Calculations on Ca3Fe2CuO6 in C2/m with PBEsol+SOC yield a net spin moment of 0.53 μB per atom.
Calculations on NiRe2O8 in P-3m1 (+3% biaxial strain in the (0001) plane) with RS-DDH yield a net spin moment of 0.18 μB per atom.
With r2SCAN+rVV10, we obtain for BaMnPF in P4/nmm a net spin moment of 1.19 μB per atom.
Calculations on Ni5PdCu2 in I4/mmm with PBEsol yield a net spin moment of 0.35 μB per atom.
With HSE06, we obtain for Gd2BiO2 in I4/mmm (+2% biaxial strain in the (001) plane) a net spin moment of 2.80 μB per atom.
Calculations on TiCo4Ga in F-43m (on the lattice of LuCo4Ga) with LDA (VWN) yield a net spin moment of 0.62 μB per atom.
Calculations on CoPt2Pd in P4/mmm with LDA yield a net spin moment of 0.68 μB per atom.
With r2SCAN+rVV10, we obtain for ordered Sr0.5Ca0.5IrFeGe2 in C222 a net spin moment of 0.54 μB per atom.
With r2SCAN, we obtain for Rb4IrO4 in C2/m (on the lattice of Cs4IrO4) a net spin moment of 0.33 μB per atom.
With WC, we obtain for MnPt5 in Cmmm a net spin moment of 0.75 μB per atom.
Calculations on Fr2MnI2Cl4 in I4/mmm (-1% biaxial strain in the (001) plane) with optB88-vdW+U yield a net spin moment of 0.34 μB per atom.
With r2SCAN-L, we obtain for Cu2Sb-type MnAlGe (+2% uniaxial strain along [001], other dimensions held) a net spin moment of 0.73 μB per atom. In the lab, unstrained MnAlGe (Cu2Sb type, P4/nmm) shows a saturation moment per atom of 0.567 μB (spontaneous moment).
Calculations on CoPt in P4/nmm (on the lattice of RuPt) with HSE06 (remark: doubtful: the cell isn't fully relaxed) yield a net spin moment of 1.22 μB per atom. Measurements on unstrained CoPt (CuAu type, P4/mmm) find a saturation moment per atom of 1 μB (0 K, ordered state).
Calculations on Cu3Au-type MnNi3 (+2% uniaxial strain along [110], other dimensions held) with HSE12s yield a net spin moment of 1.80 μB per atom. In the lab, unstrained MnNi3 (Cu3Au type, Pm-3m) shows a saturation moment per atom of 1.1 μB (0 K, ordered state).
Calculations on Fe3S4 in Fd-3m with PBEsol+SOC (remark: doubtful) yield a net spin moment of 0.26 μB per atom.
With PBEsol, we obtain for Gd2Ni2GeSi in P-6m2 a net spin moment of 2.38 μB per atom.
With PBEsol, we obtain for Y2Fe2Ga in Immm (on the lattice of Y2Ru2Ga) a net spin moment of 0.41 μB per atom.
Calculations on Al2CrN3 in C2/m with HSE06 yield a net spin moment of 0.00 μB per atom.
Calculations on VSnPtSe6 in Cm with PBEsol+SOC yield a net spin moment of 0.15 μB per atom.
With LDA, we obtain for RuSi in P4/nmm (on the lattice of PtSi) a net spin moment of 0.00 μB per atom.
Calculations on TbGeBi in Cmcm with HSEsol yield a net spin moment of 2.01 μB per atom.
With r2SCAN, we obtain for TaFe2Ni in P4/mmm (at 2.5 GPa) a net spin moment of 0.72 μB per atom.
Calculations on Fe5Rh in C2/m with r2SCAN yield a net spin moment of 2.46 μB per atom.
Calculations on ordered MgMnSi0.75Ge0.25 in I4mm (+1.5% uniaxial strain along [110]) with TM (remark: not the ground state; doubtful: the cell isn't fully relaxed) yield a net spin moment of 0.66 μB per atom.